Formula & Case & Theory & Remark & Result \\
\hline
orthorhombic Hf0.5Zr0.5O2(100) on amorphous SiO2 & O vacancy (charge +2; 1.8 Å into the orthorhombic Hf0.5Zr0.5O2 from the interface; nearest its centre are O at 2.0 Å, O at 2.0 Å and Zr at 2.1 Å) in a stack & PBEsol on HSE06 geometries & atoms' shifts narrowly missed their lab check; one small model of the interface; the alloy is an ordered stand-in & O 1s ΔBE due to the defect (initial state, single atom, r = 2.8 Å from the defect centre) 0.36 eV; defect-induced O 1s core-level binding energy shift (initial-state approximation, single atom at 2.9 Å from the defect centre, lower-valued of 2 groups there) 0.20 eV; initial-state O 1s core-electron binding energy shift (ΔCEBE) induced by the defect on one atom lying 2.9 Å from its centre, the higher in value of 2 classes at that radius 0.48 eV; defect-induced O 1s core-level binding energy shift (initial-state approximation, single atom at 3.0 Å from the defect centre, lower-valued of 2 groups there) 0.27 eV; initial-state O 1s core-electron binding energy shift (ΔCEBE) induced by the defect on one atom lying 3.0 Å from its centre, the higher in value of 2 classes at that radius 0.35 eV; O 1s ΔBE due to the defect (initial state, single atom, r = 3.2 Å from the defect centre) 0.53 eV \\
SiO$_2$/Si(110) (model 2) & Si dangling bond (backed by three Si, a centre of the Pb family) (charge +1; 2.6 Å into the Si from the interface; nearest its centre are Si at 0.0 Å, Si at 2.2 Å and Si at 2.3 Å) in a stack & PBEsol on HSE06 geometries & atoms' shifts narrowly missed their lab check; one small model of the interface & O 1s ΔBE due to the defect (initial state, single atom, r = 4.0 Å from the defect centre) 0.28 eV \\
amorphous Al2O3 on amorphous SiO2 & interstitial H (charge +1; 1.5 Å into the amorphous SiO2 from the interface; nearest its centre are H at 0.0 Å, O at 1.0 Å and O at 2.0 Å) in a stack & PBEsol on HSE06 geometries & atoms' shifts narrowly missed their lab check; one small model of the interface; includes a wider rearrangement of the stack & O 1s ΔBE due to the defect (initial state, single atom, r = 1.0 Å from the defect centre) 1.22 eV; O 1s ΔBE due to the defect (initial state, single atom, r = 2.0 Å from the defect centre) 0.73 eV; Al 2p ΔBE due to the defect (initial state, single atom, r = 2.3 Å from the defect centre) 0.28 eV; Al 2p ΔBE due to the defect (initial state, single atom, r = 2.4 Å from the defect centre) 0.59 eV; O 1s ΔBE due to the defect (initial state, single atom, r = 2.7 Å from the defect centre) 0.14 eV; O 1s ΔBE due to the defect (initial state, single atom, r = 2.8 Å from the defect centre) 0.01 eV \\
o-HfO$_2$(100)/a-SiO$_2$ heterostructure & interstitial O (charge 0; 6.2 Å into the amorphous SiO2 from the interface; nearest its centre are O at 0.0 Å, Si at 1.6 Å and Si at 1.6 Å) in a stack & PBEsol on HSE06 geometries & atoms' shifts narrowly missed their lab check; one small model of the interface & O 1s ΔBE due to the defect (initial state, single atom, r = 2.9 Å from the defect centre) 0.01 eV; Si 2p ΔBE due to the defect (initial state, single atom, r = 3.4 Å from the defect centre) -0.06 eV; O 1s ΔBE due to the defect (initial state, single atom, r = 3.7 Å from the defect centre) 1.28 eV; defect-induced initial-state O 1s binding-energy shift averaged over 2 atoms 3.9 Å from the defect center 0.06 eV; Si 2p ΔBE due to the defect (initial state, single atom, r = 4.0 Å from the defect centre) 0.02 eV; defect-induced O 1s core-level binding energy shift (initial-state approximation, single atom at 4.1 Å from the defect centre, lower-valued of 2 groups there) 0.02 eV \\
SiO$_2$ on the basal planes of 4H-SiC & interstitial H (charge -1; 0.6 Å into the amorphous SiO2 from the interface at the Si face (0001) of 4H-SiC; nearest its centre are H at 0.0 Å, Si at 1.5 Å and O at 2.7 Å) in a stack & PBEsol on HSE06 geometries & atoms' shifts narrowly missed their lab check; one small model of the interface & O 1s ΔBE due to the defect (initial state, single atom, r = 2.8 Å from the defect centre) -0.39 eV; O 1s ΔBE due to the defect (initial state, single atom, r = 2.9 Å from the defect centre) -0.37 eV; defect-induced initial-state O 1s binding-energy shift averaged over 2 atoms 3.1 Å from the defect center -0.39 eV; C 1s ΔBE due to the defect (initial state, single atom, r = 3.1 Å from the defect centre) -1.76 eV; defect-induced initial-state Si 2p binding-energy shift averaged over 2 atoms 3.2 Å from the defect center -0.81 eV; Si 2p ΔBE due to the defect (initial state, single atom, r = 3.3 Å from the defect centre) -0.43 eV \\
amorphous HfO$_2$ sandwiched between TiN(001) electrodes & Al on Ti's site (0.3 Å outside the electrode's outer plane; nearest its centre are Al at 0.0 Å, O at 1.9 Å and N at 2.0 Å) in a stack & PBEsol on r²SCAN geometries & atoms' shifts narrowly missed their lab check; one small model of the interface; the stack has a lower, rebuilt form & O 1s ΔBE due to the defect (initial state, single atom, r = 1.9 Å from the defect centre) 0.06 eV; N 1s ΔBE due to the defect (initial state, single atom, r = 2.0 Å from the defect centre) -0.31 eV; defect-induced initial-state N 1s binding-energy shift averaged over 3 atoms 2.1 Å from the defect center -0.25 eV; N 1s ΔBE due to the defect (initial state, single atom, r = 2.4 Å from the defect centre) -0.31 eV; defect-induced initial-state Ti 2p binding-energy shift averaged over 2 atoms 2.9 Å from the defect center 0.04 eV; Ti 2p ΔBE due to the defect (initial state, single atom, r = 3.0 Å from the defect centre) -0.01 eV \\
Ru(0001)/a-SiO$_2$/Ru(0001) MIM structure with 1.1 added oxygen atoms per nm² & F on O's site (2.4 Å into the amorphous SiO2 from the electrode's outer plane; nearest its centre are F at 0.0 Å, Si at 1.6 Å and Ru at 2.4 Å) in a stack & PBEsol on r²SCAN geometries & atoms' shifts narrowly missed their lab check; one small model of the interface & O 1s ΔBE due to the defect (initial state, single atom, r = 4.3 Å from the defect centre) 0.21 eV \\